DFT results

With r2SCAN+rVV10, we obtain for P42/nmc tetragonal ZrO2 containing 6.25% titanium on the metal sites (epitaxial constraint: polar phase (001), biaxial strain -2%, orientation of lowest energy for this phase, 1 SQS, Zr30Ti2O64) a theoretical density of 5.995 g/cm3 and an effective frequency of the polar lattice vibrations of 232 cm⁻¹. With r2SCAN+rVV10, we obtain for tetragonal (P42/nmc) HfO2 (clamped to the polar phase's (001) plane at -2% biaxial strain, in its own lowest orientation) a theoretical density of 10.669 g/cm3 and an effective frequency of the polar lattice vibrations of 152 cm⁻¹. Calculations on solid Ti(C5Me5)(C5H7N2)Cl2 (C5H7N2 has SMILES Cc1cc(C)[n-]n1) (molecular crystal, space group P-1, Z = 2 in the primitive cell) with rev-vdW-DF2 yield a crystal density of 1.428 g/cm3. Calculations on solid In(CH2tBu)(acac)(Me) (CH2tBu has SMILES CC(C)(C)[CH2-]) (molecular crystal, space group P21/c, Z = 4 in the primitive cell) with rev-vdW-DF2 yield a crystal density of 1.566 g/cm3, a unique-axis lattice constant of 7.295 Å and a wavenumber of the lowest-lying optical phonon at the Brillouin zone center of 28 cm⁻¹. With r2SCAN+rVV10, we obtain for monoclinic (P21/c) ZrO2 with Ba on 3.12% of the cation sites and compensating vacancies on 1.56% of the O sites (clamped to the polar phase's (001) plane at 0% biaxial strain, in its own lowest orientation, one quasi-random Zr31BaO63 cell) a theoretical density of 5.888 g/cm3 and an effective frequency of the polar lattice vibrations of 341 cm⁻¹. Calculations on solid Ga2(C7H17N2)2H4 (C7H17N2 has SMILES CN(C)CC(C)(C)C[NH-]) (molecular crystal, space group P21/c, Z = 2 in the primitive cell) with rev-vdW-DF2 yield a crystal density of 1.358 g/cm3 and a unique-axis lattice constant of 6.177 Å. With r2SCAN+rVV10, we obtain for Y- and Ta-codoped o-Hf0.5Zr0.5O2 (Pca2₁), Y at 6.25% and Ta at 6.25% of the cation sublattice (stress-free, Hf14Zr14Y2Ta2O64 SQS supercell, one configuration) a theoretical density of 8.232 g/cm3 and an effective frequency of the polar lattice vibrations of 304 cm⁻¹. With r2SCAN+rVV10, we obtain for t-phase ZrO2 (P42/nmc) with 6.25% Pb (cation-site basis) and 3.12% compensating O vacancies (O-site basis) (stress-free, Zr30Pb2O62 SQS supercell, one configuration) a theoretical density of 6.317 g/cm3 and an effective frequency of the polar lattice vibrations of 241 cm⁻¹. Calculations on ZrO2 with the monoclinic P21/c structure and 6.25% cationic substitution by Ge (epitaxial constraint: polar phase (001), biaxial strain +3%, orientation of lowest energy for this phase, 1 SQS, Zr30Ge2O64) with r2SCAN+rVV10 yield a theoretical density of 5.700 g/cm3 and an effective frequency of the polar lattice vibrations of 340 cm⁻¹. Calculations on Ce:ZrO2 (monoclinic P21/c, 12.5% cation substitution, dopants clustered on adjacent sites) (Zr28Ce4O64 periodic cell, no epitaxial constraint, relaxed lattice) with r2SCAN+rVV10 yield a theoretical density of 5.968 g/cm3 and an effective frequency of the polar lattice vibrations of 331 cm⁻¹. Calculations on N atoms dispersed at random in the lattice interstices of moly disilicide [I4/mmm] (concentration of 3.2 per 100 host sites) with PBEsol yield a calculated density of 6.26 g/cm3 and a volume dilatation referred to a perfect lattice of as many sites (uncertain by no less than 0.5 percentage points) of 2.2 %. With r2SCAN+rVV10, we obtain for orthorhombic Pca2_1 Hf0.5Zr0.5O2 with La and Ga on 6.25% and 6.25% of the cation sites and compensating V_O on 3.12% of the O sites (stress-free, Hf14Zr14La2Ga2O62 SQS supercell, one configuration) a theoretical density of 7.940 g/cm3 and an effective frequency of the polar lattice vibrations of 297 cm⁻¹.